First-principles data

Crystal; Symmetry; Method; Result
NaBiSe₂; Fd3̄m, no. 227; r2SCAN+rVV10; "hydrogenic acceptor binding energy 15.1 meV; effective acceptor Bohr radius aA 10.3 angstrom; static dielectric constant for point-charge screening 44.9"
NaAlSe₂; I4/mcm, no. 140; r²SCAN; "hydrogenic acceptor binding energy 132.1 meV; shallow-donor binding energy in the hydrogenic effective-mass approximation 23.43 meV; effective Bohr radius of a hydrogenic donor 24.6 angstrom; static dielectric constant for point-charge screening 12.5"
BaPbSnTeSe₂; Cm, no. 8; r2SCAN+rVV10; "hydrogenic acceptor binding energy 5.0 meV; effective acceptor Bohr radius aA 44.8 angstrom; shallow-donor binding energy in the hydrogenic effective-mass approximation 7.8 meV; effective Bohr radius of a hydrogenic donor 27.1 angstrom; static dielectric constant for point-charge screening 31.8"
BaPbZr₂S₆; P2₁/m, no. 11; r2SCAN+rVV10; "hydrogenic acceptor binding energy 5.3 meV; effective acceptor Bohr radius aA 19.7 angstrom; shallow-donor binding energy in the hydrogenic effective-mass approximation 1.9 meV; effective Bohr radius of a hydrogenic donor 53.3 angstrom; static dielectric constant for point-charge screening 67.6"
Cd7ZnSe8S8; R3; r²SCAN; "hydrogenic acceptor binding energy 40.3 meV; effective acceptor Bohr radius aA 11.7 angstrom; static dielectric constant for point-charge screening 15.4"
Hg3CrO5; P3; r²SCAN; "hydrogenic acceptor binding energy 165.8 meV; effective acceptor Bohr radius aA 3.3 angstrom; shallow-donor binding energy in the hydrogenic effective-mass approximation 99.3 meV; effective Bohr radius of a hydrogenic donor 5.2 angstrom; static dielectric constant for point-charge screening 15.1"
HfGe₂O₆; P4₂/mnm, no. 136; r²SCAN; "hydrogenic acceptor binding energy 129.0 meV; effective acceptor Bohr radius aA 3.1 angstrom; shallow-donor binding energy in the hydrogenic effective-mass approximation 17.6 meV; effective Bohr radius of a hydrogenic donor 21.3 angstrom; static dielectric constant for point-charge screening 19.2"
Li₃Al₃Sb₄; P4̄2m, no. 111; r2SCAN+rVV10; "hydrogenic acceptor binding energy 21.5 meV; effective acceptor Bohr radius aA 23.9 angstrom; shallow-donor binding energy in the hydrogenic effective-mass approximation 25.7 meV; effective Bohr radius of a hydrogenic donor 19.6 angstrom; static dielectric constant for point-charge screening 14.0"
Sn₃SiO₅; Cc, no. 9; r²SCAN; "hydrogenic acceptor binding energy 114.0 meV; effective acceptor Bohr radius aA 4.0 angstrom; shallow-donor binding energy in the hydrogenic effective-mass approximation 39.4 meV; effective Bohr radius of a hydrogenic donor 11.6 angstrom; static dielectric constant for point-charge screening 16.2"
TeSe₃; P3₁21, no. 152; r2SCAN+rVV10; "hydrogenic acceptor binding energy 26.0 meV; effective acceptor Bohr radius aA 15.9 angstrom; shallow-donor binding energy in the hydrogenic effective-mass approximation 8.5 meV; effective Bohr radius of a hydrogenic donor 51.3 angstrom; static dielectric constant for point-charge screening 16.5"
In3AlS6; R3; r²SCAN; "hydrogenic acceptor binding energy 43.89 meV; effective acceptor Bohr radius aA 8.9 angstrom; shallow-donor binding energy in the hydrogenic effective-mass approximation 6.02 meV; effective Bohr radius of a hydrogenic donor 66.3 angstrom; static dielectric constant for point-charge screening 18.1"
KNaGe2O3; R32; r²SCAN; "hydrogenic acceptor binding energy 67.4 meV; effective acceptor Bohr radius aA 10.5 angstrom; shallow-donor binding energy in the hydrogenic effective-mass approximation 80.4 meV; effective Bohr radius of a hydrogenic donor 9.0 angstrom; static dielectric constant for point-charge screening 10.2"
YCuSe2; Pnma; r²SCAN; "hydrogenic acceptor binding energy 49.3 meV; effective acceptor Bohr radius aA 9.6 angstrom; static dielectric constant for point-charge screening 15.2"
Pb₉TiO₁₁; P4, no. 75; r2SCAN+rVV10; "hydrogenic acceptor binding energy 98.8 meV; effective acceptor Bohr radius aA 3.9 angstrom; shallow-donor binding energy in the hydrogenic effective-mass approximation 21.4 meV; effective Bohr radius of a hydrogenic donor 17.1 angstrom; static dielectric constant for point-charge screening 19.9"
RbY2InSe4; R-3m; r2SCAN+rVV10; "hydrogenic acceptor binding energy 76.6 meV; effective acceptor Bohr radius aA 5.9 angstrom; static dielectric constant for point-charge screening 16.0"